Simulation summary

## 4H-SiC, substitutional Na impurity at the Si site (NaSi), 4H polytype, quasi-cubic (k) Si site, neutral, 3 unpaired electrons, 1e20 defects/cm³, 300 K, relaxation-time approximation
r2SCAN + T-matrix and Boltzmann transport results
remark: this method missed its lab check; leaves out scattering by the defect's spin or reorientation; the change in the bonds probably reaches beyond the atoms calculated
phonon frequency (below which 50% of the heat is carried): 2.6 THz
phonon mean free path (below which 50% of the heat is carried): 1500 nm